Computed values

crystal; case; method; Wiberg bond order (WBO) of the yttrium–oxygen bond to the leaving group; IAO partial charge of the leaving oxygen atom [e]
INT2 for Y–O cleavage by H3PO4 in the Y2O3 cluster model Y(OH)2(H2O)-OY(OH)2(H2O) in aqueous solution; "3 further explicit waters, etchant at 1 mol/L, a path on which the metal first binds the new group; at this point: with the bond whole and a new group other than water on the metal"; ωB97M-V/SMD//B3LYP-D4; 0.26; -0.67